Calculated properties

## rhombohedral Cu₄GaTe₅(11-20) surface (R3m), 8.3 Å film
DFT-r2SCAN results
density of states within about 0.2 eV of the Fermi level: 0.493 states/eV per atom

## Ge3Se4 (C2/m)
DFT-r2SCAN results
density of states within about 0.2 eV of the Fermi level: 0.344 states/eV per atom

## tetragonal CeRh₂Ge₂(1 0 0) surface (I4/mmm), 8.2 Å film
LDA+SOC results
density of states within about 0.2 eV of the Fermi level: 2.070 states/eV per atom
largest spin moment on one atom: 0.482 μB
largest orbital moment on one atom, in size: 0.582 μB

## TiNiAl2 (P4/mmm)
PBEsol+SOC results
density of states within about 0.2 eV of the Fermi level: 0.508 states/eV per atom

## hexagonal HfAuAl(11-20) surface (P6₃/mmc), 6.7 Å film
DFT-r2SCAN results
density of states within about 0.2 eV of the Fermi level: 0.763 states/eV per atom

## tetragonal ZrTa₂Fe₃(1 1 0) surface (P4/mmm), 8.6 Å film
DFT-PBEsol results
density of states within about 0.2 eV of the Fermi level: 0.759 states/eV per atom
spin polarisation near the Fermi level: 18.35 %
largest spin moment on one atom: 0.511 μB

## CaBe2Ge2-type CeNi₂As₂
DFT-PBEsol results
density of states within about 0.2 eV of the Fermi level: 1.423 states/eV per atom

## cubic Mn₂Rh₆B(1 1 1) surface (Fm-3m), 17.9 Å film
DFT-PBEsol results
density of states within about 0.2 eV of the Fermi level: 1.209 states/eV per atom
spin polarisation near the Fermi level: 40.58 %
largest spin moment on one atom: 3.906 μB